Q: What does DFT (LDA) give for the SnSSe-on-SnS$_2$ bilayer, with the SnSSe layer ordered S-Sn-Se upward, going from AbC AcB to AbC BaC stacking by sliding (stacking written from the bottom layer up, anion sites capitalized, lattice mismatch fully accommodated by strain) (remark: not checked against measurements)?
A: The τ$_{max}$ for interlayer sliding out of AbC BaC stacking is 551 MPa.

Q: What does r2SCAN+rVV10 on r2SCAN geometries give for the recoil ejection of Cl from the surface of Si$_{0.5}$Ge$_{0.5}$(100)-(2×1) with one H per dimer atom and 0.8 Cl per nm² substituted for H (Cl knocked outward at 0° to the surface normal, no atom higher, 1 Cl-Si bond to the substrate, 1.22 nm² supercell at 0 K) (remark: not checked against measurements)?
A: The single-point removal energy of neutral Cl with no geometry optimization is 4.25 eV.

Q: What does optB88-vdW//rev-vdW-DF2 give for the reaction Ir(acac)(CO)2* → Ir(CH3C(O)CC(CH3)O)(CO)2* + H* on Ir(211) precovered with 5.5 H per nm² (1.82 nm² cell, acac: acetylacetonate) (remark: the same calculation in rev-vdW-DF2 missed its lab check on clean surfaces' barriers; an adsorbed state may be short-lived; the barrier may be far too high, as the path may not begin at the reactant's lowest pose)?
A: The transition-state energy relative to the adsorbed reactant is 0.76 eV.

Q: What does DFT-HSE06 give for Pt on Si's site next to interstitial Li in diamond cubic Si (Fd-3m) (in its lowest form at each charge) (remark: the spin is unsure)?
A: The Ω$_{rel}$ for q = +1 with E$_F$ at the valence-band maximum is 3.6 Å3, the defect relaxation volume in charge state +1 at E$_F$ = E$_{CBM}$ is 0.7 Å3, the biaxial strain coefficient of the defect formation energy ((001) plane, tensile positive), lowest value over all orientations, charge state +1, Fermi energy at the valence-band edge is -107 meV/%, the (dE_f/dε_∥)_max over orientations, (001) biaxial strain, tension positive, q = +1, E$_F$ = E$_{VBM}$ is 12 meV/%, the strain derivative of the defect formation energy for uniaxial stress along [110] (tensile strain positive), charge state +1, E$_F$ at the VBM, minimum over defect orientations is -133 meV/% and the formation energy change per unit tensile strain under [110] uniaxial stress, highest value over orientations, q = +1, E$_F$ at the valence band maximum is 33 meV/%.

Q: What does RPBE//r2SCAN+rVV10 give for the reaction O-H* + O-VOCl2* → (O)2VOCl* + HCl (later ligand exchange; following O-H* + VOCl3 → O-VOCl2* + HCl; the grafted V is bonded to one O of the surface) on amorphous SiO2 with 4.1 OH per nm² (1.45 nm² cell) (remark: r2SCAN+rVV10 missed its lab check on barriers; one patch of a glass that a learned potential made)?
A: The activation barrier from the start of the path is 0.91 eV, the reverse reaction barrier relative to the adsorbed product state is 0.51 eV and the overall kinetic barrier for reaction and desorption (largest cumulative climb between any state and a later one) is 0.91 eV.

Q: What does r2SCAN+rVV10 with HSE06 band edges give for Ir on Sb's site in BiSbTe3 (P2/m) (an ordered alloy, in the growth that favours it most, with chemical potentials relative to the elements of -1.13 eV for Ir and -0.33 eV for Sb) (remark: an unsure finite-size correction; not checked against measurements)?
A: The formation energy in the 0 charge state with the Fermi level at the valence band maximum is 1.23 eV and the formation energy for E$_F$ in the middle of the band gap is 1.23 eV.

Task: estimate the G0W0@ωB97X-D3(BJ)//ωB97X-D3(BJ) result for gaseous TiCl3(OEt) (name: trichloro(ethoxo)titanium) (remark: not checked against measurements).
Answer: ionization energy of occupied level 1, counted from the highest, degenerate levels grouped 11.4 eV, ionization energy of occupied level 2, counted from the highest, degenerate levels grouped 11.4 eV, ionization energy of occupied level 3, counted from the highest, degenerate levels grouped 12.3 eV, ionization energy of occupied level 4, counted from the highest, degenerate levels grouped 12.7 eV, ionization energy of occupied level 5, counted from the highest, degenerate levels grouped 12.7 eV and ionization energy of occupied level 6, counted from the highest, degenerate levels grouped 13.0 eV

Task: estimate the PBEsol + Landauer transport result for Mo replacing Al at the Σ = 11 (113)[1-10] symmetrical tilt grain boundary in Cu3Au-type Al$_3$Sc (1.81 solutes per nm² of boundary) (remark: the same calculation in r2SCAN missed its lab check on pure metals' clean boundaries; may not be converged).
Answer: segregation-induced change in GB specific resistance -0.11 fΩ m², resistance–area product (RA) 1.60 fΩ m², R̄ 48.0 % and Landauer conductance per unit area 0.2993 ×10¹⁵ S/m²